Simulation summary

Compound & Symmetry & Case & Theory & Remark & Result \\
\hline
Pt2B & P63/mmc & Na substituting for Pt, 1 in 16 & DFT (PBEsol) & - & lattice constant a 2.916 Å; lattice constant c 10.34 Å; mean distance from the doped site to its 3 nearest neighbours 2.519 Å; change in volume per atom 1.095 % \\
tetragonal ScSiGeTaO8 & I-4m2 & Zr atom occupying a Ta lattice site (Zr_{Ta}), on 1 of 4 sublattice sites & r2SCAN meta-GGA & - & lattice constant a 6.587 Å; lattice constant c 6.082 Å; mean distance from the doped site to its 8 nearest neighbours 2.218 Å; change in volume per atom 1.411 % \\
3R-LaCuO2 & - & Mo atom occupying a Cu lattice site (Mo_{Cu}), on 1 of 8 sublattice sites & r2SCAN meta-GGA & - & lattice constant a 3.846 Å; lattice constant c 17.14 Å; mean distance from the doped site to its 2 nearest neighbours 2.048 Å; change in volume per atom 1.149 % \\
rhombohedral Sc3Pd4Ag & R-3m & - & r2SCAN meta-GGA & - & lattice constant a 4.616 Å; lattice constant c 22.42 Å \\
tetragonal Ir3Si & I4/mcm & Zn atom occupying a Si lattice site (Zn_{Si}), on 1 of 8 sublattice sites & r2SCAN meta-GGA & - & lattice constant a 5.235 Å; lattice constant c 8.034 Å; mean distance from the doped site to its 8 nearest neighbours 2.578 Å; change in volume per atom 0.354 % \\
NpP & Pm-3m & - & DFT (PBEsol) & - & lattice constant a 3.323 Å; density 12.13 g/cm³; mean distance to the nearest neighbour 2.878 Å; mean distance from P to its 8 nearest neighbours 2.878 Å \\
rhombohedral Sb2Se2Te & R3m & Ir atom occupying a Sb lattice site (Ir_{Sb}) (next to 6 Se), on 1 of 14 sublattice sites & r2SCAN+rVV10 & - & lattice constant a 4.092 Å; lattice constant c 29.39 Å; mean distance from the doped site to its 6 nearest neighbours 2.537 Å; change in volume per atom -1.844 % \\
tetragonal In5P2AsSb2 & I-4m2 & Pb atom occupying an In lattice site (Pb_{In}) (next to 2 P and 2 Sb), on 1 of 25 sublattice sites & r2SCAN meta-GGA & - & lattice constant a 4.404 Å; lattice constant c 31.09 Å; change in volume per atom 1.022 % \\
rhombohedral VCoSi & R-3m & Mn atom occupying a Co lattice site (Mn_{Co}) (next to 2 Si and 6 V), x_Mn = 12.5% & r2SCAN meta-GGA & - & lattice constant a 3.737 Å; lattice constant c 19.83 Å; mean distance from the doped site to its 8 nearest neighbours 2.356 Å; change in volume per atom 0.181 % \\
rhombohedral Mn4CrSe8 & R-3m & - & DFT (PBEsol) & - & lattice constant a 7.036 Å; lattice constant c 17.97 Å \\
cubic FeZrF6 & - & O atom occupying a F lattice site (O_{F}), x_O = 16.7% & r2SCAN meta-GGA & - & lattice constant a 7.992 Å; mean distance from the doped site to its 2 nearest neighbours 1.853 Å; change in volume per atom -4.294 % \\
orthorhombic Fe3O4 & Cmcm & vanadium atom occupying a Fe lattice site (site 1 of 2), on 1 of 18 sublattice sites & r2SCAN meta-GGA & not the ground state & lattice constant a 2.878 Å; lattice constant b 9.694 Å; lattice constant c 9.793 Å; mean distance from the doped site to its 6 nearest neighbours 2.108 Å; change in volume per atom -0.245 % \\